Simulation summary

Formula & Space group & Case & Functional & Remark & Result \\
\hline
AuNa$_{2}$CsS$_{2}$ & Pnnm & substitutional Pr on the Na site ($\mathrm{Pr_{Na}}$) & the study of a defect in HSE06 (with r²SCAN+rVV10's lattice and size correction) & - & E$_{C}$ − E$_{D}$ (HSE06) 0.61 eV; HSE06 depth of the defect's deepest level from the nearer band edge 1.05 eV \\
TcIr8 & I4/mmm & - & r²SCAN+rVV10 & - & elongation of the Wulff shape 1.03; flatness of the crystal's equilibrium form 1; largest {hkl} Wulff area fraction 58 %; Wulff-averaged surface energy 3.29 J/m2; 5 nm particle formation energy 0.265 eV/atom; Wulff crystal sphericity 0.94 \\
HgMgSe$_{2}$ & I-42d & (110)-oriented surface & band alignment in G0W0 (on r²SCAN's bands) & - & quasiparticle ionisation energy (IE) from G_0W_0 6.95 eV; electron affinity χ at the G_0W_0 level 4.93 eV \\
PbCuTm & P6$_{3}$mc & - & r²SCAN & 4f moments left out & total magnetic moment per atom 0.0 μB per atom \\